{"formula": "monoclinic HfO2", "sg": "P21/c", "case": "vacancy of O, on the O site with 3 Hf neighbours at a mean 2.08 Å, net spin 1 μB at charge +1 and 0 μB at charge 0, in a metastable form at charge 0", "xc": "HISS", "ΔQ (+1/0) [amu^½ Å]": 3.43, "maximum atomic displacement between charge states +1 and 0 [angstrom]": 0.17}
{"formula": "beta-trisilicon tetranitride", "case": "H_i, total spin moment of 1 μB in the 0 charge state and 0 μB in the -1 charge state, with a metastable structure in the 0 charge state", "xc": "HISS", "remark": "one charge is never the lowest (negative U)", "ΔQ (0/-1) [amu^½ Å]": 1.67, "maximum atomic displacement between charge states 0 and -1 [angstrom]": 0.32}